Computed values

When In2GaPAs2 in Imm2 is calculated with PET-OMat-S (machine-learned potential), the lowest optical-branch frequency at the BZ center (negative for an imaginary mode) is 52.44 1/cm.
When SnHf$_2$SiO$_8$ in I$\bar{4}$m2 ((001) biaxial strain, ε = +2%) is calculated with PBE0@PBE, the calculated E$_g$ is 6.04 eV.
We ran PET-OMat-S (machine-learned potential) on NiFe in P4/nmm (started as P4/nmm) and found that its formation enthalpy is -0.02 eV/atom.
We ran HSEsol on TaTi$_2$KO$_6$ in P4mm (fixed KSc$_2$TaO$_6$ cell) and found that its calculated E$_g$ is 0.00 eV.
We ran LDA on ScB$_2$N$_3$ in Amm2 (fixed AlB$_2$N$_3$ cell) and found that its m$_e$* is 0.55 mₑ.
When Ge4SSe3 in Pm is calculated with rev-vdW-DF2, the lattice parameter a is 4.369 Å, the unit-cell parameter b is 3.843 Å, the lattice parameter c is 10.93 Å, the mass per unit volume is 5.063 g cm⁻³, the nearest-neighbor distance averaged over all atoms is 2.541 Å and the angle β between the conventional lattice vectors a and c is 90.33 deg.
We ran PBEsol on VZrSe$_4$ in Pc ((001) biaxial strain, ε = -2.4%) and found that its electronic density of states near the Fermi level (within about 0.4 eV) is 0.365 states/eV per atom, its spin polarization near E$_F$ is 66.66 %, its highest spin moment of any atom is 1.110 μ_B, its elastic strain energy is 9.541 meV/atom and its mean in-plane normal stress in the tension-positive convention is -3.015 GPa.
When WCuKCl$_6$ in F$\bar{4}$3m is calculated with PBEsol, the mass per unit volume is 3.915 g cm⁻³, the nearest-neighbor distance averaged over all atoms is 2.553 Å, the lattice parameter a is 9.461 Å and the mean distance between the copper site and the 12 closest atoms is 3.345 Å.
We ran r²SCAN on Mg$_2$SiO$_4$ in P$\bar{3}$m1 (initial symmetry C2/m) and found that its calculated E$_g$ is 5.29 eV. As measured, Mg2SiO4 (forsterite, Pnma) has a band gap of 8.4 eV (single crystal).
We ran PET-OMat-S (machine-learned potential) on Ga$_3$AlN$_4$ in P3m1 and found that its average volume per atom is 11.5 A^3/atom.
We ran PET-OMAD-S (machine-learned potential) on Sn$_2$Mo in P6$_2$22 and found that its formation enthalpy is 0.10 eV/atom.
We ran PBEsol on W$_3$Ge$_2$Si$_4$ in Cm (at 4 GPa) and found that its electronic density of states near the Fermi level (within about 0.2 eV) is 0.114 states/eV per atom.
When W$_2$TeO$_9$ in Cmmm is calculated with PBE, the lattice parameter a is 7.433 Å, the unit-cell parameter b is 12.77 Å, the lattice parameter c is 3.826 Å, the mass per unit volume is 5.845 g cm⁻³ and the nearest-neighbor distance averaged over all atoms is 1.913 Å.
When Pb2SbTaO6 in Pmm2 is calculated with HSE06@PBE, the calculated E$_g$ is 1.39 eV.
We ran PBEsol on GaAlP2 in Pmc21 (+2.4% uniaxial strain along [001], other dimensions held) and found that its m$_e$* is 0.27 mₑ.
We ran revPBE on Ta$_2$Nb in P$\bar{3}$m1 and found that its average volume per atom is 19.1 A^3/atom.